At the r2SCAN+rVV10 level, the reaction Co(NH3)* + NH3(g) → Co(NH3)2* at a top Co atom (originally bonded to 5 Cl) on CoCl2(10-14) surface (surface unit cell of 1.49 nm²) (remark: not checked against measurements) shows a ΔE_rxn for the ligand-uptake step of -0.79 eV. At the ωB97M-V//r2SCAN+rVV10 level, the reaction Hf* + Cl* + CH3OH(g) → Hf(OCH3)* + HCl(g) at a top Hf atom (originally bonded to 4 O and 3 Cl) on surface-chlorinated monoclinic HfO2(-111) (Cl coverage: 9.2 atoms/nm²) (surface unit cell of 1.31 nm²) (remark: not checked against measurements; includes the strain of a crowded layer; may include a rearrangement of the surface) shows a ΔE_rxn for the ligand-uptake step of -0.67 eV. According to HSE06-D3(BJ)//r2SCAN+rVV10, the reaction InCl3* + PEt3(g) → InCl3(PEt3)* at a top In atom (originally bonded to 5 O) on clean In2O3(111) slab with the bixbyite structure (surface unit cell of 1.78 nm²) (remark: not checked against measurements; a state may be metastable; the last uptake includes an O atom's return to its site) has a ΔE_rxn for the ligand-uptake step of -1.58 eV. According to r2SCAN+rVV10, the reaction Al* + F* + SiI4(g) → AlI* + SiFI3(g) at a top Al atom (originally bonded to 3 F and 3 O) on fluorinated α-Al2O3(0001), with 10.2 F per nm² (in a rebuilt form of the surface, 1.37 nm² cell) (remark: not checked against measurements; the starting site has a lower form; the surface has many rebuilt forms, and lower ones may exist) has a ΔE_rxn for the ligand-uptake step of -0.30 eV. According to RPBE//r2SCAN+rVV10, the reaction Ga* + F* + HNMe2(g) → Ga(NMe2)* + HF(g) at a top Ga atom (originally bonded to 3 F and 2 O) on surface-fluorinated β-Ga2O3(010), 11.6 F nm⁻² (surface unit cell of 1.37 nm²) (remark: not checked against measurements; the surface is metastable, as it has a lower form) has a ΔE_rxn for the ligand-uptake step of 0.02 eV. According to RPBE//r2SCAN+rVV10, the reaction Al* + F* + Hacac(g) → Al(acac)* + HF(g) at a top Al atom (originally bonded to 5 F) on α-phase AlF3(11-20) (surface unit cell of 1.39 nm²) (remark: not checked against measurements) has a ΔE_rxn for the ligand-uptake step of -0.62 eV. At the RPBE//r2SCAN+rVV10 level, the reaction Zn* + F* + SiCl4(g) → ZnCl* + SiFCl3(g) at a top Zn atom (originally bonded to 5 F) on ZnF2(110) surface (surface unit cell of 1.65 nm²) (remark: not checked against measurements) shows a ΔE_rxn for the ligand-uptake step of -0.55 eV. According to r2SCAN+rVV10, the reaction Mg* + F* + Sn(acac)2(g) → Mg(acac)* + SnF(acac)(g) at a top Mg atom (originally bonded to 5 F) on MgF2(110) surface (surface unit cell of 1.58 nm²) (remark: not checked against measurements) has a ΔE_rxn for the ligand-uptake step of -0.57 eV. At the rev-vdW-DF2//r2SCAN+rVV10 level, the reaction Sc* + F* + Hacac(g) → Sc(acac)* + HF(g) at a top Sc atom (originally bonded to 5 F) on ScF3(100) at its fivefold site (1.62 nm² cell) (remark: not checked against measurements) shows a ΔE_rxn for the ligand-uptake step of -0.73 eV. At the rev-vdW-DF2//r2SCAN+rVV10 level, the reaction La* + F* + Ga(NMe2)3(g) → La(NMe2)* + GaF(NMe2)2(g) at a top La atom (originally bonded to 9 F) on LaF3(0001) surface (surface unit cell of 1.33 nm²) (remark: not checked against measurements) shows a ΔE_rxn for the ligand-uptake step of 1.05 eV. At the ωB97M-V//r2SCAN+rVV10 level, the reaction Zr* + TMEDA(g) → Zr(TMEDA)* (TMEDA = tetramethylethylenediamine) at a top Zr atom (originally bonded to 6 F) on (-111) crystal plane of beta-phase ZrF4, as a surface (surface unit cell of 1.80 nm²) (remark: not checked against measurements) shows a ΔE_rxn for the ligand-uptake step of -1.82 eV. At the ωB97M-V//r2SCAN+rVV10 level, the reaction Zn(OiPr)* + iPrOH(g) → Zn(OiPr)2* + H* (on O) at a top Zn atom (originally bonded to 3 O) on ZnO(10-10) (wurtzite, P6_3mc, bare surface) (surface unit cell of 1.34 nm²) (remark: not checked against measurements) shows a ΔE_rxn for the ligand-uptake step of -1.71 eV. At the r2SCAN+rVV10 level, the reaction RhCl2* + CO(g) → RhCl2(CO)* at the added Rh atom (originally bonded to 3 Rh) on Rh(111) (one adatom) (surface unit cell of 1.55 nm²) (remark: not checked against measurements; a state may be metastable; its electronic state is in doubt; r2SCAN+rVV10's magnetism here may be an artefact) shows a ΔE_rxn for the ligand-uptake step of -2.03 eV. At the ωB97M-V//r2SCAN+rVV10 level, the reaction Mg(NH2)* + Cl* + NH3(g) → Mg(NH2)2* + HCl(g) at a top Mg atom (originally bonded to 5 Cl) on MgCl2(10-14) surface (surface unit cell of 1.56 nm²) (remark: not checked against measurements) shows a ΔE_rxn for the ligand-uptake step of 1.05 eV. At the HSE06-D3(BJ)//r2SCAN+rVV10 level, the reaction La* + pyridine(g) → La(py)* (py = pyridine) at a top La atom (originally bonded to 8 Cl) on LaCl3(10-10) surface (surface unit cell of 1.96 nm²) (remark: not checked against measurements) shows a ΔE_rxn for the ligand-uptake step of -1.33 eV. At the HSE06-D3(BJ)//r2SCAN+rVV10 level, the reaction Ga(CH3)* + F* + CH4(g) → Ga(CH3)2* + HF(g) at a top Ga atom (originally bonded to 5 F) on amorphous GaF3 (1.39 nm² cell) (remark: not checked against measurements; a state may be metastable; one site of one small amorphous model) shows a ΔE_rxn for the ligand-uptake step of 1.76 eV. At the RPBE//r2SCAN+rVV10 level, the reaction Ti* + H(Me2amd)(g) → Ti(Me2amd)* + H* (on O) (Me2amd = N,N'-dimethylacetamidinate) at a top Ti atom (originally bonded to 5 O) on anatase TiO2(101) without adsorbates (surface unit cell of 1.55 nm²) (remark: not checked against measurements; a state may be metastable) shows a ΔE_rxn for the ligand-uptake step of 0.62 eV. At the r2SCAN+rVV10 level, the reaction Sn* + F* + HNMe2(g) → Sn(NMe2)* + HF(g) at a top Sn atom (originally bonded to 6 F) on SnF4(001) surface (surface unit cell of 1.65 nm²) (remark: not checked against measurements) shows a ΔE_rxn for the ligand-uptake step of 0.02 eV. At the r2SCAN+rVV10 level, the reaction Ge* + HCOOH(g) → Ge(HCOO)* + H* (on O) at a top Ge atom (originally bonded to 5 O) on clean rutile GeO2(110) surface (surface unit cell of 1.43 nm²) (remark: not checked against measurements; sensitive to the slab's thickness) shows a ΔE_rxn for the ligand-uptake step of -2.57 eV. At the ωB97M-V//r2SCAN+rVV10 level, the reaction Si* + F* + H2(g) → SiH* + HF(g) at a top Si atom (originally bonded to 3 O and 1 F) on a-SiO2 with 4.1 F/nm² (surface unit cell of 1.45 nm²) (remark: not checked against measurements; one patch of a glass that a learned potential made) shows a ΔE_rxn for the ligand-uptake step of 1.35 eV. According to ωB97M-V//r2SCAN+rVV10, the reaction In* + pyridine(g) → In(py)* (py = pyridine) at a top In atom (originally bonded to 6 F) on InF3(01-12) surface (surface unit cell of 1.17 nm²) (remark: not checked against measurements) has a ΔE_rxn for the ligand-uptake step of -1.20 eV. According to RPBE//r2SCAN+rVV10, the reaction Mo(CO)2* + CO(g) → Mo(CO)3* at the added Mo atom (originally bonded to 4 Mo) on Mo(110) (one adatom) (surface unit cell of 1.75 nm²) (remark: not checked against measurements; a state may be metastable; a structure isn't fully relaxed) has a ΔE_rxn for the ligand-uptake step of -1.61 eV. At the ωB97M-V//r2SCAN+rVV10 level, the reaction Al(CO)* + CO(g) → Al(CO)2* at a top Al atom (originally bonded to 4 F and 2 O) on amorphous-phase AlOF (rebuilt surface, 1.39 nm² simulation cell) (remark: not checked against measurements; a state may be metastable; one site of one small amorphous model) shows a ΔE_rxn for the ligand-uptake step of 1.08 eV. According to ωB97M-V//r2SCAN+rVV10, the reaction Zr(hfac)* + F* + Hhfac(g) → Zr(hfac)2* + HF(g) at the added Zr atom (originally bonded to 6 F) on (100) surface of β-ZrF4 with one ZrF4 unit added (surface unit cell of 1.54 nm²) (remark: not checked against measurements) has a ΔE_rxn for the ligand-uptake step of -0.48 eV.